First-principles data

Experiment gives CeAs (Fm-3m) a formation enthalpy of -68.9 kcal/mol, or -1.49 eV/atom (NaCl structure). Calculations on B1 cerium arsenide with PBE yield an enthalpy of formation of -1.43 eV atom⁻¹.

With r2SCAN+U, we obtain for layered LiVO2 in No. 166 an enthalpy of formation of -2.48 eV atom⁻¹.

With r2SCAN, we obtain for rhombohedral BaTa2O3(AsO4)2 in No. 155 an enthalpy of formation of -2.43 eV atom⁻¹.

With r2SCAN, we obtain for Ca3TeO6 in P21/c an enthalpy of formation of -2.62 eV atom⁻¹.

With r2SCAN, we obtain for monoclinic Y2Ru2Al in No. 15 an enthalpy of formation of -0.50 eV atom⁻¹.

Calculations on monoclinic La3Cr2N6 in No. 12 with r2SCAN yield an enthalpy of formation of -1.20 eV atom⁻¹.

With r2SCAN+rVV10, we obtain for orthorhombic KLuSnO4 in No. 26 an enthalpy of formation of -2.64 eV atom⁻¹.

With r2SCAN+rVV10, we obtain for RbGeCl3 in P21/m an enthalpy of formation of -1.56 eV atom⁻¹.

Calculations on trigonal Li3GdSi2 in No. 164 with r2SCAN yield an enthalpy of formation of -0.33 eV atom⁻¹.

With r2SCAN, we obtain for trigonal Gd2CH2 in No. 164 an enthalpy of formation of -0.57 eV atom⁻¹.

Calculations on hexagonal CaPdAs in No. 194 with r2SCAN yield an enthalpy of formation of -1.05 eV atom⁻¹.

With r2SCAN, we obtain for hexagonal DyPtP in No. 187 an enthalpy of formation of -1.53 eV atom⁻¹.

With r2SCAN+rVV10, we obtain for rhombohedral Pb2TeSe in No. 166 an enthalpy of formation of -0.57 eV atom⁻¹.

Calculations on rhombohedral Pd2ZrAl in No. 166 with r2SCAN yield an enthalpy of formation of -0.84 eV atom⁻¹.

With r2SCAN, we obtain for tetragonal NpIrP in No. 109 an enthalpy of formation of -1.19 eV atom⁻¹.

Calculations on BaSr2PdO5 in Immm with r2SCAN yield an enthalpy of formation of -2.25 eV atom⁻¹.